{"compound": "Sn2Ge3STe4", "space_group": "Cm", "system": "Bi substituting for Ge (6-fold site), 1 in 9", "method": "HSE", "calculated largest energy gap near the Fermi level [eV]": 0.493, "calculated HOMO-LUMO gap [eV]": 0.000}
{"compound": "Al2La8SSb2Se3", "space_group": "C2/m", "method": "MACE-MPA-0 (machine-learned potential)", "bulk modulus [GPa]": 54}
{"compound": "MnNb2S6", "space_group": "C2/m", "method": "PBEsol+DMFT", "remark": "not the ground state", "long-time d-shell moment in the paramagnet (maximum over sites) [Bohr magnetons]": 3.201, "max. instantaneous d moment [Bohr magnetons]": 3.414}
{"compound": "C2Ta2Ti", "space_group": "C2/c", "system": "C-site B, 1 in every 12 substituted", "method": "r²SCAN", "density of states within about 0.4 eV of the Fermi energy [states/eV per atom]": 0.476}
{"compound": "GaHSiSr", "space_group": "P3m1", "system": "Ga-site Sn, 1 in every 9 substituted", "method": "GGA-PBEsol", "remark": "doubtful", "substitution energy [eV]": 1.15}
{"compound": "CaGePtSi2", "space_group": "I4mm", "method": "r2SCAN+SOC", "enthalpy of formation [eV atom⁻¹]": -0.64}
{"compound": "S3Sr4", "space_group": "R-3m", "system": "(10-11) face, 7.3 Å thick", "method": "r2SCAN+SOC", "remark": "doubtful: it includes the strain energy of another functional's geometry", "E_surf [J/m²]": 0.87}
{"compound": "CaFeSn3", "space_group": "I4mm", "method": "GGA-PBEsol", "remark": "without LO-TO splitting", "maximum zone-center phonon frequency (no LO-TO splitting) [cm⁻¹]": 274}
{"compound": "AlScZr", "space_group": "I4mm", "system": "(100) face, 11.0 Å thick", "method": "HISS", "density of states within about 0.2 eV of the Fermi energy [states/eV per atom]": 0.723}
{"compound": "Au2Ba5O8", "space_group": "I4/mmm", "system": "Au-site Zn, 1 in every 4 substituted", "method": "r²SCAN", "substitution energy [eV]": -0.65}
{"compound": "Al3As4Ga2Sb", "space_group": "Imm2", "system": "(010) face, 6.1 Å thick", "method": "HSE", "CBM depth below vacuum [eV]": 4.76}
{"compound": "Fe2Ge", "space_group": "P-62m", "method": "GGA-PBEsol", "bulk modulus [GPa]": 181}
{"compound": "AsC2GaMn4", "space_group": "P-6m2", "method": "GGA-PBEsol", "net magnetic moment μ [μ_B/atom]": 0.80}
{"compound": "Yb2CN2O2", "space_group": "P-3m1", "system": "B substituting for C, 1 in 4", "method": "r²SCAN", "remark": "doubtful: the run may have ended in a false, metastable or unconverged electronic or spin state", "lattice volume change on a per-atom basis [%]": -0.492}
{"compound": "Al3As5In5P3", "space_group": "Pm", "system": "neutral As-on-P antisite (next to 3 Al and 1 In), 32 atoms per supercell", "method": "BEEF-vdW", "calculated largest energy gap near the Fermi level [eV]": 0.807, "calculated HOMO-LUMO gap [eV]": 0.807}
{"compound": "Cd2S3TeZn2", "space_group": "Pm", "system": "neutral vacant Cd site (next to 4 S), relative to the pure elements, supercell of 32 atoms", "method": "HSE", "remark": "doubtful: it includes the strain energy of another functional's geometry", "E_form [eV]": 4.30}
{"compound": "CoNi", "space_group": "Pnma", "system": "(100) surface, 8.5 Å film", "method": "HSE", "remark": "doubtful: it includes the strain energy of another functional's geometry", "E_surf [J/m²]": 1.57}
{"compound": "KGeTe3", "space_group": "P-1", "method": "GGA-PBEsol", "enthalpy of formation [eV atom⁻¹]": -0.37}
{"compound": "Ge2NdNi2", "space_group": "I4/mmm", "system": "(100) face, 4.1 Å thick", "method": "GGA-PBEsol", "average nearest-neighbour interatomic distance [Å]": 2.376, "geometric slab thickness excluding atomic radii [Å]": 2.566, "shortest interatomic distance [Å]": 2.304}
{"compound": "GeLiPr", "space_group": "P-62m", "method": "HSEsol", "net magnetic moment μ [μ_B/atom]": 0.67}
{"compound": "B4Mo2Ti3W", "space_group": "Amm2", "system": "neutral Mo-on-Ti antisite (12-fold site), 30 atoms per supercell", "method": "r2SCAN+SOC", "density of states within about 0.4 eV of the Fermi energy [states/eV per atom]": 0.323}
{"compound": "CuNi3Ti2", "space_group": "P-3m1", "method": "GGA-PBEsol", "remark": "without LO-TO splitting", "maximum zone-center phonon frequency (no LO-TO splitting) [cm⁻¹]": 274}
{"compound": "GePt8Si3Zn4", "space_group": "Cm", "method": "r²SCAN", "volumetric mass density [g/cc]": 12.81, "average nearest-neighbour interatomic distance [Å]": 2.463, "cell length a [Å]": 10.97, "lattice parameter b [Å]": 7.237, "lattice parameter c [Å]": 8.476, "cell angle beta (conventional cell) [degrees]": 130.3}
{"compound": "Co3IrPt2Ti2", "space_group": "C2/m", "method": "r²SCAN", "remark": "doubtful", "enthalpy of formation [eV atom⁻¹]": -0.56}
{"compound": "ThCr2Si2-type Co2NdP2", "system": "(101) face, 3.5 Å thick", "method": "PBEsol+DMFT", "long-time d-shell moment in the paramagnet (maximum over sites) [Bohr magnetons]": 0.382, "max. instantaneous d moment [Bohr magnetons]": 1.416, "quasiparticle mass renormalization": 1.617}
{"compound": "Hf3S2TaTe6", "space_group": "P2/m", "method": "r2SCAN+D3(BJ)", "density of states within about 0.4 eV of the Fermi energy [states/eV per atom]": 0.370, "Hill shear modulus [GPa]": 21.15, "polycrystalline Young's modulus (Hill) [GPa]": 50.63, "Poisson's ratio from the Hill-averaged bulk and shear moduli": 0.197}
{"compound": "Pd3In2S2", "space_group": "R-3m", "system": "Se substituting for S, 1 in 8", "method": "SevenNet-l3i5 (machine-learned potential)", "substitution energy [eV]": 0.10}
{"compound": "hafnium monosulfide", "space_group": "I41md", "system": "(110) face, 3.6 Å thick", "method": "HSE", "remark": "doubtful: it includes the strain energy of another functional's geometry", "E_surf [J/m²]": 1.73}
{"compound": "Nb3Se4", "space_group": "P63/m", "method": "MS0", "density of states within about 0.4 eV of the Fermi energy [states/eV per atom]": 0.416}
{"compound": "Ag10In3SnSb2", "space_group": "Pm", "system": "neutral Ag vacancy (site 1 of 10), 32-atom cell, from the pure elements", "method": "r²SCAN", "E_form [eV]": 0.47}
{"compound": "Cd3Mg2Te5", "space_group": "C2", "system": "(100) face, 10.2 Å thick", "method": "r²SCAN", "CBM depth below vacuum [eV]": 3.92}
{"compound": "barium metatantalate", "space_group": "C2/m", "system": "Ta-site W, 1 in every 12 substituted", "observed": "undoped BaTa2O6 (orthorhombic): band gap 4.1 eV", "method": "HSE", "calculated largest energy gap near the Fermi level [eV]": 3.136, "calculated HOMO-LUMO gap [eV]": 2.054, "total spin moment per cell [Bohr magnetons]": 1}